Relaxed structures from a DFT study of interstitial B at the C core of the 90° Shockley partial in SiC (F-43m)

They can include metastable forms and reference structures, such as a clean host or a free molecule. Learned potentials proposed many of the starting structures, and made any amorphous part.

The defect in the dipole's cell (BC288Si288, charge +1), relaxed in r2SCAN:
577
Lattice="15.0888 -15.1411 0.0158 16.9147 15.1411 -0.0209 0 0 12.3218" pbc="T T T"
C 15.716 -12.928 0.018
Si 17.465 -12.286 0.017
C 12.059 -10.412 0.017
C 17.396 -10.401 0.01
Si 13.843 -9.775 0.015
C 8.442 -7.889 0.021
C 13.822 -7.883 0.009
Si 15.606 -7.255 0.006
Si 10.24 -7.242 0.007
C 15.637 -5.365 0.003
Si 22.666 -4.819 0.01
Si 6.601 -4.697 0.014
C 22.679 -2.951 0.007
C 27.849 -2.903 0.011
C 6.527 -2.807 0.01
Si 2.883 -2.197 0.017
C 2.628 -0.31 0.039
C 14.284 -0.314 -0.002
Si 0.83 0.322 0.013
Si 6.056 0.36 0.02
C 27.28 2.162 0.015
Si 23.533 2.755 0.043
Si 29.065 2.842 0.006
Si 12.821 2.901 -0.004
C 18.151 4.731 -0.004
C 23.549 4.675 0.024
C 12.865 4.769 0.001
Si 25.352 5.326 0.009
Si 14.628 5.379 -0.002
Si 19.947 5.352 0
C 9.339 7.246 -0.009
C 19.966 7.25 0.002
C 14.636 7.258 0.002
Si 11.101 7.858 0.012
Si 16.401 7.887 -0.001
Si 21.755 7.885 0.007
C 11.077 9.731 0.035
C 16.365 9.776 -0.001
C 21.732 9.786 0
Si 12.829 10.355 0.002
Si 18.132 10.407 -0.004
C 18.037 12.297 -0.008
Si 14.49 12.908 -0.012
Si 24.409 -2.389 0.097
Si 10.91 0.503 0.136
C 24.529 -0.523 0.289
B 25.705 -0.409 1.046
Si 8.813 0.506 1.167
C 9.408 -2.735 1.45
C 20.033 -10.367 1.53
C 16.488 -7.886 1.546
C 21.777 -7.88 1.533
Si 18.257 -7.256 1.542
Si 23.548 -7.291 1.544
C 12.961 -5.353 1.548
C 18.279 -5.375 1.54
C 23.542 -5.435 1.548
Si 20.049 -4.765 1.54
Si 9.365 -4.663 1.51
Si 14.765 -4.73 1.544
C 20.117 -2.88 1.534
C 14.868 -2.838 1.544
Si 21.878 -2.294 1.547
Si 11.333 -2.152 1.525
Si 16.681 -2.207 1.533
C 22.051 -0.394 1.501
C 16.92 -0.32 1.519
Si 18.738 0.307 1.489
Si 30.219 0.317 1.54
C 3.266 2.227 1.539
C 13.644 2.221 1.536
C 18.955 2.194 1.521
C 8.449 2.32 1.466
Si 20.786 2.8 1.524
Si 4.988 2.903 1.519
Si 10.2 2.948 1.522
Si 15.42 2.851 1.535
C 15.493 4.738 1.537
C 20.845 4.704 1.538
C 26.247 4.653 1.548
C 10.22 4.799 1.534
Si 6.699 5.402 1.506
Si 11.988 5.385 1.539
Si 17.272 5.368 1.536
C 22.667 7.247 1.549
C 11.987 7.252 1.549
C 17.29 7.259 1.539
Si 13.749 7.874 1.543
Si 19.071 7.889 1.54
C 13.716 9.755 1.547
C 19.042 9.786 1.539
Si 15.469 10.395 1.54
Si 20.823 10.429 1.539
C 15.379 12.286 1.535
Si 17.125 12.93 1.532
C 16.915 14.821 1.53
C 13.065 -12.933 1.561
Si 14.83 -12.292 1.56
C 14.743 -10.405 1.554
Si 11.138 -9.802 1.56
Si 16.511 -9.772 1.55
C 11.129 -7.889 1.551
Si 12.929 -7.253 1.551
Si 7.544 -7.234 1.562
C 7.549 -5.302 1.55
Si 25.288 -4.815 1.608
C 3.829 -2.816 1.561
Si 27.027 -2.37 1.586
Si 5.614 -2.146 1.572
C 27.007 -0.452 1.554
C 5.344 -0.259 1.617
C 11.751 -0.3 1.586
Si 3.492 0.342 1.571
Si 13.492 0.329 1.554
C 24.375 2.086 1.641
Si 26.296 2.721 1.572
Si 22.651 5.326 1.563
C 25.26 -2.924 1.669
Si 23.736 0.279 1.875
C 9.09 -0.278 2.892
Si 8.6 -2.105 3.022
Si 21.268 0.262 3.036
Si 7.58 2.948 3.015
C 7.582 4.803 3.04
C 15.724 -12.927 3.101
Si 17.474 -12.286 3.099
C 12.063 -10.412 3.098
C 17.399 -10.402 3.09
Si 13.845 -9.774 3.094
Si 19.153 -9.762 3.081
C 8.442 -7.889 3.099
C 13.824 -7.884 3.089
C 19.131 -7.889 3.08
Si 15.607 -7.255 3.086
Si 20.894 -7.277 3.076
Si 10.236 -7.231 3.088
C 15.638 -5.367 3.083
C 20.898 -5.418 3.077
C 10.254 -5.305 3.073
Si 22.662 -4.848 3.083
Si 12.076 -4.704 3.087
Si 17.42 -4.739 3.08
Si 6.653 -4.64 3.096
C 22.667 -3.02 3.073
C 17.516 -2.852 3.077
C 27.876 -2.91 3.127
C 12.158 -2.806 3.095
C 6.647 -2.672 3.095
Si 2.876 -2.2 3.096
Si 14.013 -2.191 3.087
Si 19.297 -2.231 3.074
C 2.638 -0.309 3.096
C 14.285 -0.307 3.107
C 19.497 -0.342 3.059
C 29.409 -0.327 3.093
Si 0.846 0.323 3.088
Si 10.861 0.347 3.089
Si 16.089 0.323 3.079
Si 27.627 0.305 3.122
C 21.65 2.147 3.089
C 11.013 2.239 3.057
C 16.279 2.211 3.072
C 27.285 2.171 3.093
C 5.825 2.351 3.071
Si 18.079 2.84 3.066
Si 29.067 2.842 3.081
Si 12.787 2.857 3.071
C 12.845 4.74 3.078
C 18.156 4.734 3.073
C 23.546 4.676 3.123
Si 25.354 5.326 3.093
Si 9.343 5.402 3.069
Si 14.617 5.364 3.077
Si 19.952 5.357 3.077
C 14.628 7.247 3.082
C 9.339 7.258 3.076
C 19.976 7.262 3.079
Si 11.105 7.857 3.092
Si 16.397 7.882 3.08
Si 21.77 7.903 3.085
C 11.089 9.721 3.113
C 16.362 9.771 3.08
C 21.763 9.826 3.078
Si 12.839 10.349 3.101
Si 18.129 10.405 3.079
C 18.033 12.295 3.075
Si 14.504 12.917 3.086
Si 6.019 0.501 3.219
Si 23.531 2.76 3.184
Si 24.34 -2.336 3.252
C 23.817 -0.502 3.711
Si 8.109 0.51 4.252
C 22.279 -0.507 4.393
C 8.44 2.321 4.549
C 13.061 -12.933 4.647
Si 14.828 -12.293 4.643
C 14.742 -10.405 4.636
C 20.032 -10.364 4.631
Si 11.155 -9.775 4.638
Si 16.511 -9.772 4.631
C 11.14 -7.872 4.628
C 16.489 -7.887 4.626
C 21.778 -7.879 4.616
Si 18.258 -7.256 4.621
Si 23.546 -7.283 4.631
Si 7.543 -7.233 4.639
Si 12.935 -7.246 4.628
C 12.967 -5.352 4.623
C 18.281 -5.377 4.619
C 23.543 -5.425 4.634
C 7.548 -5.304 4.635
Si 20.053 -4.771 4.617
Si 9.363 -4.664 4.625
Si 14.768 -4.73 4.623
C 20.123 -2.896 4.611
C 3.812 -2.834 4.63
C 14.873 -2.841 4.621
C 9.4 -2.736 4.62
Si 21.892 -2.335 4.6
Si 26.97 -2.272 4.644
Si 11.289 -2.154 4.65
Si 16.68 -2.206 4.617
Si 5.58 -2.147 4.633
C 26.768 -0.379 4.573
C 16.914 -0.32 4.618
Si 13.427 0.341 4.644
Si 18.705 0.315 4.602
Si 30.233 0.317 4.63
C 3.259 2.228 4.629
C 13.632 2.224 4.616
C 18.939 2.204 4.61
Si 15.417 2.848 4.612
Si 20.765 2.822 4.614
Si 4.983 2.909 4.623
Si 10.194 2.903 4.595
C 15.49 4.736 4.617
C 20.836 4.719 4.621
C 26.284 4.713 4.628
C 10.216 4.77 4.604
Si 22.643 5.341 4.645
Si 6.7 5.4 4.592
Si 11.982 5.374 4.619
Si 17.271 5.365 4.615
C 11.985 7.244 4.629
C 17.288 7.255 4.619
C 22.663 7.256 4.629
Si 13.749 7.865 4.626
Si 19.069 7.885 4.62
C 13.722 9.74 4.632
C 19.039 9.778 4.618
Si 15.472 10.392 4.625
Si 20.818 10.419 4.618
C 15.387 12.281 4.624
Si 17.131 12.929 4.62
C 16.938 14.823 4.619
Si 25.298 -4.819 4.672
C 25.278 -2.96 4.717
C 5.171 -0.285 4.687
C 11.569 -0.269 4.692
Si 3.43 0.334 4.656
C 24.568 2.144 4.727
Si 26.354 2.815 4.652
Si 25.001 0.267 4.925
C 7.829 -0.285 5.961
Si 21.48 0.262 6.026
Si 19.319 -2.223 6.142
Si 8.32 -2.139 6.095
C 19.608 -0.339 6.089
Si 16.075 0.324 6.149
Si 27.579 0.265 6.119
C 21.683 2.158 6.124
C 5.877 2.255 6.147
Si 18.071 2.844 6.149
Si 7.59 2.934 6.102
C 7.58 4.79 6.126
Si 9.344 5.387 6.143
C 15.721 -12.926 6.186
Si 17.469 -12.284 6.181
C 12.058 -10.413 6.179
C 17.399 -10.397 6.172
Si 13.841 -9.775 6.176
Si 19.151 -9.743 6.164
C 8.442 -7.883 6.18
C 13.822 -7.882 6.17
C 19.136 -7.87 6.161
Si 15.607 -7.254 6.167
Si 20.905 -7.257 6.157
Si 10.24 -7.239 6.168
C 15.639 -5.364 6.164
C 20.923 -5.383 6.159
C 10.269 -5.329 6.153
Si 22.695 -4.791 6.173
Si 6.601 -4.696 6.175
Si 12.085 -4.715 6.163
Si 17.424 -4.736 6.159
C 22.747 -2.904 6.168
C 27.85 -2.915 6.177
C 6.527 -2.806 6.171
C 12.187 -2.824 6.16
C 17.525 -2.846 6.154
Si 2.885 -2.198 6.183
Si 14.022 -2.197 6.161
C 2.636 -0.31 6.209
C 14.281 -0.313 6.161
C 29.377 -0.338 6.153
Si 0.842 0.322 6.191
Si 6.057 0.36 6.181
C 16.271 2.212 6.154
C 27.276 2.158 6.181
C 11.07 2.348 6.15
Si 23.539 2.76 6.211
Si 29.056 2.834 6.17
Si 12.821 2.901 6.156
C 18.15 4.734 6.157
C 23.548 4.682 6.183
C 12.865 4.769 6.16
Si 25.351 5.334 6.169
Si 14.628 5.378 6.16
Si 19.946 5.355 6.161
C 9.34 7.243 6.151
C 14.636 7.257 6.166
C 19.966 7.252 6.162
Si 11.102 7.854 6.172
Si 16.401 7.886 6.162
Si 21.755 7.887 6.167
C 11.08 9.72 6.196
C 16.367 9.773 6.164
C 21.732 9.787 6.16
Si 12.829 10.354 6.168
Si 18.133 10.406 6.161
C 18.04 12.294 6.161
Si 14.48 12.907 6.159
Si 24.516 -2.324 6.311
Si 10.91 0.503 6.297
C 25.048 -0.5 6.736
Si 8.813 0.505 7.328
C 26.579 -0.494 7.496
C 9.408 -2.734 7.611
C 22.138 -0.384 7.611
Si 18.742 0.311 7.649
C 8.449 2.319 7.627
C 13.06 -12.936 7.723
Si 14.824 -12.294 7.722
C 14.741 -10.406 7.716
C 20.033 -10.368 7.692
Si 11.132 -9.802 7.718
Si 16.509 -9.771 7.711
C 11.128 -7.887 7.711
C 16.489 -7.885 7.706
C 21.774 -7.884 7.694
Si 12.928 -7.253 7.711
Si 18.259 -7.253 7.702
Si 23.544 -7.298 7.703
Si 7.544 -7.231 7.722
C 12.961 -5.353 7.708
C 18.285 -5.371 7.699
C 23.538 -5.449 7.708
C 7.549 -5.3 7.711
Si 20.058 -4.757 7.697
Si 9.365 -4.661 7.671
Si 14.765 -4.73 7.705
C 20.135 -2.872 7.687
C 3.831 -2.817 7.724
C 14.869 -2.837 7.704
Si 21.905 -2.276 7.691
Si 26.96 -2.33 7.719
Si 11.332 -2.151 7.687
Si 16.682 -2.205 7.693
Si 5.616 -2.147 7.734
C 11.75 -0.3 7.748
C 16.921 -0.318 7.68
Si 3.498 0.342 7.736
Si 13.491 0.33 7.716
Si 30.185 0.312 7.696
C 3.268 2.227 7.702
C 13.643 2.222 7.698
C 18.953 2.199 7.68
Si 26.268 2.729 7.716
Si 20.786 2.805 7.682
Si 4.988 2.903 7.681
Si 10.199 2.947 7.683
Si 15.42 2.851 7.697
C 15.493 4.738 7.7
C 20.844 4.709 7.698
C 26.243 4.665 7.704
C 10.219 4.797 7.695
Si 22.65 5.332 7.721
Si 6.698 5.4 7.666
Si 11.987 5.383 7.7
Si 17.272 5.368 7.699
C 11.987 7.248 7.71
C 17.29 7.258 7.702
C 22.666 7.251 7.709
Si 13.747 7.874 7.707
Si 19.072 7.889 7.702
C 13.713 9.753 7.712
C 19.044 9.784 7.702
Si 15.465 10.394 7.703
Si 20.825 10.428 7.701
C 15.373 12.28 7.7
Si 17.116 12.928 7.697
C 16.897 14.82 7.697
Si 25.286 -4.843 7.772
C 5.348 -0.259 7.78
C 24.375 2.107 7.797
C 25.258 -3 7.852
Si 23.885 0.235 7.964
C 9.09 -0.278 9.054
Si 27.403 0.266 9.148
Si 19.151 -9.763 9.242
C 13.821 -7.888 9.249
C 19.129 -7.891 9.241
Si 15.605 -7.257 9.246
Si 20.891 -7.279 9.236
Si 10.235 -7.231 9.248
C 15.638 -5.368 9.242
C 20.894 -5.421 9.237
C 10.254 -5.304 9.234
Si 22.658 -4.855 9.238
Si 12.076 -4.704 9.248
Si 17.422 -4.738 9.238
C 22.661 -3.029 9.226
C 17.521 -2.85 9.232
Si 14.014 -2.191 9.248
Si 19.306 -2.227 9.223
Si 8.6 -2.105 9.184
C 19.529 -0.338 9.203
C 29.279 -0.336 9.196
Si 0.84 0.323 9.241
Si 16.091 0.324 9.24
Si 21.321 0.264 9.151
C 11.013 2.239 9.218
C 16.28 2.212 9.233
C 21.651 2.153 9.243
C 27.244 2.162 9.234
C 5.826 2.35 9.232
Si 18.08 2.841 9.227
Si 29.039 2.822 9.231
Si 7.58 2.946 9.176
Si 12.786 2.857 9.233
C 12.844 4.739 9.24
C 18.157 4.734 9.235
C 7.581 4.801 9.201
Si 25.35 5.329 9.249
Si 9.342 5.398 9.23
Si 14.616 5.364 9.239
Si 19.953 5.357 9.239
C 14.628 7.247 9.244
C 9.337 7.252 9.236
C 19.977 7.261 9.241
Si 16.396 7.881 9.242
Si 21.771 7.903 9.246
C 16.362 9.769 9.242
C 21.764 9.825 9.24
Si 18.128 10.404 9.239
C 18.032 12.293 9.234
Si 14.465 12.916 9.23
C 15.722 -12.928 9.26
Si 17.472 -12.287 9.26
C 12.051 -10.423 9.256
C 17.397 -10.404 9.251
Si 13.837 -9.781 9.253
C 8.441 -7.886 9.26
Si 6.653 -4.64 9.258
C 27.838 -2.894 9.275
C 12.158 -2.806 9.256
C 6.648 -2.673 9.257
Si 2.875 -2.201 9.257
C 2.635 -0.309 9.255
C 14.286 -0.307 9.268
Si 10.86 0.347 9.25
Si 23.518 2.769 9.318
C 23.542 4.684 9.281
Si 11.104 7.847 9.256
C 11.086 9.703 9.28
Si 12.823 10.36 9.256
Si 24.337 -2.353 9.379
Si 6.021 0.5 9.382
C 23.816 -0.52 9.765
Si 8.11 0.51 10.414
C 22.286 -0.518 10.525
Si 21.879 -2.345 10.742
Si 18.722 0.312 10.749
Si 30.186 0.314 10.737
C 8.44 2.321 10.711
C 13.046 -12.937 10.794
Si 14.819 -12.298 10.797
C 14.737 -10.41 10.795
C 20.03 -10.366 10.791
Si 11.152 -9.779 10.795
Si 16.506 -9.775 10.791
C 11.138 -7.875 10.788
C 16.485 -7.889 10.787
C 21.774 -7.884 10.777
Si 18.254 -7.259 10.781
Si 23.542 -7.289 10.79
Si 7.543 -7.235 10.801
Si 12.934 -7.248 10.788
C 12.966 -5.354 10.783
C 18.276 -5.38 10.779
C 23.533 -5.433 10.795
C 7.549 -5.306 10.798
Si 20.046 -4.776 10.774
Si 25.288 -4.83 10.827
Si 9.363 -4.665 10.786
Si 14.768 -4.731 10.782
C 20.113 -2.899 10.766
C 3.812 -2.835 10.79
C 14.875 -2.842 10.78
C 9.401 -2.737 10.781
Si 26.94 -2.267 10.801
Si 11.29 -2.154 10.811
Si 16.684 -2.207 10.774
Si 5.58 -2.148 10.794
C 26.705 -0.362 10.756
C 5.17 -0.286 10.847
C 16.925 -0.321 10.773
Si 3.429 0.333 10.814
Si 13.428 0.341 10.804
C 3.259 2.227 10.789
C 13.632 2.224 10.778
C 18.943 2.201 10.77
Si 15.418 2.847 10.773
Si 20.767 2.816 10.769
Si 26.342 2.813 10.797
Si 4.983 2.907 10.784
Si 10.194 2.903 10.757
C 15.491 4.736 10.778
C 20.838 4.715 10.783
C 26.28 4.709 10.788
C 10.215 4.77 10.766
Si 22.643 5.339 10.805
Si 6.699 5.397 10.752
Si 11.982 5.373 10.783
Si 17.272 5.364 10.776
C 11.985 7.242 10.794
C 17.289 7.255 10.78
C 22.664 7.255 10.792
Si 13.747 7.869 10.785
Si 19.07 7.884 10.781
C 13.716 9.748 10.788
C 19.039 9.777 10.778
Si 15.467 10.395 10.779
Si 20.818 10.419 10.779
C 15.375 12.286 10.77
Si 17.121 12.929 10.77
C 16.908 14.823 10.753
C 25.25 -2.968 10.871
C 11.569 -0.269 10.854
C 24.548 2.155 10.868
Si 24.897 0.291 10.959
C 7.829 -0.286 12.123
C 19.608 -0.345 12.248
Si 21.477 0.251 12.185
Si 27.653 0.307 12.225
Si 19.148 -9.748 12.324
C 19.13 -7.877 12.322
Si 20.896 -7.268 12.318
C 20.903 -5.4 12.321
C 10.269 -5.331 12.314
Si 12.086 -4.716 12.323
Si 17.421 -4.738 12.32
C 12.188 -2.825 12.321
C 17.523 -2.849 12.315
Si 14.024 -2.198 12.32
Si 19.315 -2.228 12.301
Si 8.32 -2.139 12.256
C 29.407 -0.335 12.296
Si 16.08 0.322 12.305
C 21.685 2.147 12.286
C 16.273 2.211 12.314
C 5.877 2.255 12.308
C 11.07 2.348 12.312
Si 18.073 2.841 12.309
Si 7.59 2.934 12.263
C 7.58 4.791 12.287
Si 9.344 5.388 12.305
